Computed values

1. TiMoC (R3m), Ta on the Mo site (site 2 of 2), 1 of 8 replaced: HSE06 substitution energy E_sub -0.44 eV